Calculated properties

formula	space group	method	result	experimental value
rhombohedral LaRb₂CsI₆	No. 146	r²SCAN+rVV10	NN La–I separation 3.18 angstrom; NN Rb–I separation 3.57 angstrom; NN Cs–I separation 3.69 angstrom	-
trigonal Pu₂SrCs₃Br₉	No. 164	r²SCAN+U	net magnetic moment μ 0.8 Bohr magnetons per atom	-
monoclinic Ca₄SbBr₅	No. 12	r²SCAN+rVV10	E_hull 15 meV/atom; crystal binding energy relative to isolated atoms 3.94 eV/atom; density 3.48 g cm⁻³; ΔH_f (incl. SOC) -2.028 eV/atom	-
Ca4ZnGa3	Pmm2	r²SCAN	bulk resistivity times mean free path along the axis where the product is largest 71.0 ×10⁻¹⁶ Ω m²	-
orthorhombic Co₂CaAsN	No. 63	r²SCAN	NN Co–N separation 1.77 angstrom; NN Co–As separation 2.36 angstrom; NN Ca–N separation 2.54 angstrom	-
triclinic C₁₀H₉Mo₂N₃O₈	No. 2	r²SCAN+rVV10	bulk modulus divided by modulus of rigidity 2.42; longitudinal wave velocity 3.83 km/s; S-wave velocity V_S 1.98 km/s; average elastic wave velocity v_m 2.21 km/s; Θ_D 301 K; minimum lattice thermal conductivity 0.90 W/(m·K)	-
orthorhombic GeF₂	No. 19	r²SCAN+rVV10	rigidity modulus 11.8 GPa; modulus of elasticity in tension 29.4 GPa; Poisson's ratio 0.25; density 4.02 g cm⁻³; bulk modulus of elasticity 18.2 GPa; universal anisotropy index A^U 1.2	density = 3.64 g/cm³ (orthorhombic, 298 K)
tetragonal Sn₄Cu₃PtCa₂	No. 115	r²SCAN	CIELAB lightness L* 78; CIE a* 11; CIELAB yellow-blue coordinate b* 8; colour coordinate C* (CIELAB) 14	-
hexagonal Ru₆ScAs₄	No. 187	r²SCAN	bulk resistivity times mean free path along the axis where the product is largest 43.8 ×10⁻¹⁶ Ω m²	-
monoclinic C₁₁H₁₀O₃N₂S	No. 8	r²SCAN+rVV10 shifted to the HSE06 gap	direct optical absorption onset E_onset at 1 μm⁻¹ 5.21 eV; calculated onset energy in excess of the band gap E_g 0.05 eV; direct optical absorption onset E_onset at 10 μm⁻¹ 5.22 eV; α_dir(589 nm) 0.00 per μm; maximum theoretical PV efficiency for a 0.5-micrometer-thick absorber (direct absorption only) 0.0 %	-
cubic GdLiCs₂I₆	No. 225	r²SCAN+rVV10	mean energy of the filled iodine 5p states measured from the valence band edge -1.32 eV	-
tetragonal Ga₃RuSc₄	No. 123	r²SCAN	bulk modulus B 98 GPa	-